Simulation summary

An In atom (neighbours O at 2.12, 2.12, 2.13, 2.14 and 2.22 Å; nearest metal Zn at 3.12 Å; 5.06 Å from the defect) at an O vacancy with one H 4.1 Å away (charge 0; as H on metal; the missing O was bonded to 2 In, 1 Ga and 1 Zn; the metals nearest to the vacant site are In at 1.9 Å, In at 2.1 Å, Zn at 2.2 Å, Ga at 3.3 Å and Ga at 3.4 Å) in amorphous InGaZnO4 (a-InGaZnO4) was studied in r2SCAN (remark: not checked against measurements; a learned potential made the glass; it may ionize in a larger cell; this method's Ga and In couplings were 30 to 70% too small in two measured radicals; the isotropic part lacks core polarization; this form is never the stable one in HSE06), where its isotropic ¹¹⁵In hyperfine coupling equals 118 MHz, its principal ¹¹⁵In hyperfine value (smallest in size) equals 117 MHz, its principal ¹¹⁵In hyperfine value (middle in size) equals 117 MHz and its principal ¹¹⁵In hyperfine value (largest in size) equals 118 MHz.